Computed values

1. BaSrSi (barium strontium silicide) in Pnma: DFT (r2SCAN) phonon cut-off frequency ν<sub>max</sub> 235 cm^-1, highest zone-centre LO frequency 235 cm^-1, arithmetic mean of the phonon frequencies 114 cm^-1, Debye temp. (from avg. phonon frequency) 218 K, width of the widest forbidden frequency range between phonon bands 39 cm^-1, ZPE 21.1 meV/atom